DFT results

Formula & Case & Theory & Remark & ¹¹B nuclear quadrupole coupling eQV_zz/h [MHz] \\
\hline
c-boron nitride & magnesium dopant on a boron site, charge 0, spin 1/2, about C3v symmetry, nucleus: B with 4 N at 1.50 to 1.59 Å, 3.23 Å from the atom with the most spin, mean of 6 alike & r2SCAN on HSE06 geometries & the sign means little, as η is near 1 & -0.59 \\